formula  space group  functional  ΔEf [eV atom⁻¹]  observed
tetragonal Mg2TiO4  -  SevenNet-0+D3(BJ) (machine-learned potential)  -2.99  Mg2TiO4 (Fd-3m): formation enthalpy -2164 kJ/mol (298 K)
KNaGdTaO5  P4/nmm  DFT-PBEsol  -2.78  -